PET-MAD-S 1.6 (machine-learned potential) gives SiO2 in P21 (+1.5% shear strain between [100] and [010]) an energy relative to the unstrained cell of 0.291 meV/atom and a shear stress of 0.417 GPa. GGA-PBEsol predicts that AlB2-type VB2 in P6/mmm, no. 191 (under biaxial strain of -0.8% in the (0001) plane) (remark: without LO-TO splitting) has a top optical phonon of 975 cm⁻¹. r2SCAN meta-GGA predicts that Ti6P2O in C2/m, no. 12 has a volume of 13.8 Å³ per atom. MACE-MPA-0 (machine-learned potential) predicts that Ta2NbGe2 in P4/mbm, no. 127 has a lowest optical phonon at the zone centre (negative if imaginary) of 67.06 cm⁻¹. r2SCAN meta-GGA predicts that Ti6Si2BC in C2/m, no. 12 has a lattice constant a of 10.34 Å, a lattice constant b of 3.222 Å, a lattice constant c of 8.342 Å, a density of 4.377 g/cm³, a mean distance to the nearest neighbour of 2.239 Å and a β of the conventional cell of 90.15 °. HSE06 hybrid DFT gives CuAl3As2Te2 in P-4m2, no. 115 a calculated band gap of 1.62 eV. r2SCAN+rVV10 predicts that Mo2CrTaN4 in P-3m1 has a volume of 9.7 Å³ per atom. GGA-PBEsol predicts that TaLi5Zn4 in P4/mmm, no. 123 (remark: doubtful) has a density of states within about 0.2 eV of the Fermi level of 0.459 states/eV per atom. GGA-PBEsol predicts that In3GaAs2Sb2 in Amm2 (-2% biaxial strain in the (010) plane) has an energy relative to the unstrained cell of 7.463 meV/atom and a mean in-plane stress, positive in tension of -1.992 GPa. r2SCAN+D3(BJ) gives C14H9I in Pnma, no. 62 (external pressure of 6 GPa) (remark: without LO-TO splitting) a top optical phonon of 3252 cm⁻¹. BEEF-vdW predicts that Co2PdSi2 in P3m1, no. 156 has a density of states within about 0.2 eV of the Fermi level of 0.722 states/eV per atom, a spin polarisation near the Fermi level of -40.47 % and a largest spin moment on one atom of 1.831 μB. PBEsol+D3(BJ) gives BSb in P42/mnm (+1.2% shear strain between [110] and [001]) a mean electron mass of 0.35 electron masses.